a-InGaZnO4 (cooling rate 270 K/ps), Zn atom (bonded to 4 O; 3.01 Å from the defect) at interstitial H (charge -1; as H on metal; nearest metals Zn at 1.7 Å, In at 1.8 Å, Ga at 3.0 Å, Zn at 3.0 Å and Ga at 3.5 Å) / LAK on r2SCAN geometries (remark: such values missed their lab check; a learned potential made the glass; usually not the lowest form at this charge) / quadrupole coupling C_Q of ⁶⁷Zn: -28.6 MHz